Calculated properties

At the HSE06 ΔSCF on r2SCAN geometries level, the C-vacancy pair (C_{Si}–V_{O}) in alpha-quartz silicon dioxide (space group P3_221) (charge +2, atom: C with 3 O at 1.27 to 1.29 Å, part of the defect) (remark: such values missed their lab check; an unsure alignment) shows a C 1s BE shift referenced to the carbon-on-silicon defect with charge 0 of 1.98 eV.